Computed values

formula	space group	functional	result
SrV2(P2O7)2	P-1, no. 2	r²SCAN+U	rms displacement along one axis at 298 K (Sr) 0.122 Å; rms displacement along one axis at 298 K (V) 0.068 Å; rms displacement along one axis at 298 K (P) 0.070 Å; rms displacement along one axis at 298 K (O) 0.097 Å
ZrSiS	P4/nmm	r2SCAN	rms displacement along one axis at 298 K (Zr) 0.058 Å; rms displacement along one axis at 298 K (Si) 0.066 Å; rms displacement along one axis at 298 K (S) 0.067 Å
LiUO2(BO3)	P21/c, no. 14	r2SCAN	rms displacement along one axis at 298 K (Li) 0.121 Å; rms displacement along one axis at 298 K (U) 0.075 Å; rms displacement along one axis at 298 K (B) 0.084 Å; rms displacement along one axis at 298 K (O) 0.107 Å
TiTa2O6	P42/mnm, no. 136	r²SCAN+U	rms displacement along one axis at 298 K (Ti) 0.066 Å; rms displacement along one axis at 298 K (Ta) 0.067 Å; rms displacement along one axis at 298 K (O) 0.078 Å